DFT results

We ran HSE06 on Cl substituting for O (site 2 of 3) in La2WO6 (P21/c) (4.17% Cl) and found that its theoretical widest gap near the Fermi level is 3.294 eV, its theoretical gap between filled and empty levels is 1.499 eV and its net spin moment of the cell is 1 μB.